DFT results

| Crystal | Space group | System | Theory | Average high-frequency dielectric constant | Static refractive index n(0) averaged over directions | Signed birefringence (nε − nω) |
|---|---|---|---|---|---|---|
| La2CdSiO6 | No. 148 | same cell size and shape as MgLa2SiO6 | EV93 | 4.760 | 2.182 | -0.059 |
| CdZnCsBO3Cl2 | No. 146 | - | DFT-PBEsol | 2.577 | 1.605 | -0.011 |
| magnesium cadmium zinc sulfide MgCdZn3S5 | No. 160 | - | r²SCAN+D3(BJ) | 5.073 | 2.252 | -0.009 |
| SnTiCaBaO6 | No. 216 | - | DFT-PBEsol | 5.148 | 2.269 | 0.000 |